Crystal  Symmetry  Case  Theory  Remark  Result
bare Cu(111) slab  -  surface Cu atom (bonded to 9 Cu, and to Cl of the adsorbate; level with the adsorbate-free surface's top heavy atom; one of 3 alike) beside reacted SiMe2Cl2 (split into C2H6ClSi (on Cu) and Cl (on Cu)), surface concentration Γ = 1.14 nm⁻²  RPBE ΔSCF on r²SCAN+rVV10 geometries  its lab check passed, but had no case like this; other products may be lower  Cu 2p3/2 core-level binding energy relative to E_F (calibrated against one experimental peak) 932.60 eV; XPS chemical shift of Cu 2p3/2 from the substrate component -0.21 eV
neutral F atom interacting with a neutral Tc atom in vacuum  -  ΔE = E_pair − ΣE_atom, lowest electronic state identified  scalar-relativistic LDA  not checked against measurements  pair potential V(r) at r = 1.1 Å 22.93 eV; pair potential V(r) at r = 1.2 Å 11.46 eV; pair potential V(r) at r = 1.3 Å 4.516 eV; pair potential V(r) at r = 1.4 Å -0.059 eV; pair potential V(r) at r = 1.5 Å -3.072 eV; pair potential V(r) at r = 1.6 Å -4.716 eV
the intermediate in the aqueous cleavage of the Si-O bond of Si(OH)2F-OSi(OH)3 (a cluster model of SiO2) by OH⁻ with N(CH3)4⁺  -  3 further explicit waters, etchant at 1 mol/L, its parts already together, associative path; at this point: adduct  ωB97M-V/SMD//B3LYP-D4  -  Si-O WBO (bond to leaving group) 0.54; intrinsic atomic orbital partial charge on the central silicon atom 1.90 e; net atomic charge of the leaving O from IAO population analysis -1.03 e
amorphous indium-gallium oxide (1:2 In:Ga)  -  Ga atom (bonded to 4 O; 3.15 Å from the defect) at an O vacancy (charge 0; the missing O was bonded to 1 In and 3 Ga; nearest metals In at 1.8 Å, Ga at 1.9 Å, Ga at 2.3 Å, Ga at 2.3 Å and Ga at 3.2 Å)  DFT (r2SCAN)  such values missed their lab check; a learned potential made the glass  ⁷¹Ga quadrupolar coupling constant C_Q 13.1 MHz; electric-field-gradient (EFG) asymmetry η 0.62
homogeneous gas-phase silylation step GeH4 + SiH4 → GeH3SiH3 + H2  -  -  ωB97M-V//ωB97X-D3(BJ)  -  Eckart tunneling correction factor for the highest transition state at 100 °C 20; Eckart tunneling correction factor for the highest transition state at 200 °C 4; Eckart tunneling correction factor for the highest transition state at 300 °C 2.3; Eckart tunneling correction factor for the highest transition state at 400 °C 1.8
otherwise clean adatom-terminated Si(111)(2×2)  -  reaction Br* + H* → HBr(g) (recombinative desorption) at an adatom and the nearest rest atom (Si-Br and Ge-H), 1.54 nm² surface cell  r²SCAN+rVV10  this method missed its lab check on barriers; the saddle may be that of another motion  E_a 1.88 eV; reverse activation energy from the adsorbed products 0.01 eV; maximum uphill energy along the full pathway through desorption, from any state to any later one 2.27 eV
ZnInGaO4  R3m, no. 160  Sb_Zn, modeled as ordered, charge state q = +1  HSE06 (partly with r²SCAN force constants) + T-matrix  not checked against measurements; the defect's scattering is probably a little low; a weak resonance can come from the cell's size; the real, disordered material conducts heat much less well  frequency of resonant phonon scattering 1.4 THz
pristine (010) facet of Pnma NiSi (smallest lattice constant b)  -  surface Ni atom (bonded to 4 Si, and to C and Al of the adsorbate; 0.3 Å above the adsorbate-free surface's top heavy atom) beside intact adsorbed AlMe3, surface concentration Γ = 0.89 nm⁻²  PBEsol ΔSCF on r²SCAN+rVV10 geometries  its lab check passed, but had no case like this; the thin slab distorts; the surface is metastable, as it has a lower form; at best metastable, as a reacted form is lower  XPS chemical shift of Ni 2p3/2 from the substrate component -0.51 eV
HfZrO4  Pc, no. 7  La_Zr, polar orthorhombic phase, Hf and Zr in alternate (001) planes, charge 0, spin 1/2, about C1 symmetry, nucleus: Zr with 7 O at 2.02 to 2.28 Å, 2.12 Å from the atom with the most spin  r²SCAN on HSE06 geometries  a lower, rearranged state exists  quadrupole interaction constant eQV_zz/h for zirconium-91 36.8 MHz; atomic spin population (Voronoi partitioning) -0.012 electrons
gas-phase reaction MoF6 + Si(OH)(NH2)3 → Mo(OSi(NH2)3)F5 + HF  -  second reactant: a molecular model of a silanol on nitride; surface modeled: silicon nitride  r²SCAN-D4//ωB97X-D3(BJ)  not checked against measurements  ΔH_r(T = 298 K) -33.0 kJ/mol
α-NbO2  I4_1/a, no. 88  Pd_i  DD-RSH-CAM  this charge state isn't settled  nearest-neighbor Pd-O distance (charge state +4) 1.96 Å; nearest-neighbor Pd-O distance (charge state 0) 2.00 Å
reaction H2O + Si(OH)(OSiH3)2(NHSiH3) → SiH3(NH2) + Si(OH)2(OSiH3)2 in aqueous solution  -  1 mol dm⁻³ in pure water, undissociated forms, no explicit solvent  DLPNO-CCSD(T)/CBS//B3LYP-D4 plus ωB97M-V/SMD solvation  checked against only a few measurements  reaction Gibbs energy Δ_rG at 25 °C -35.6 kJ/mol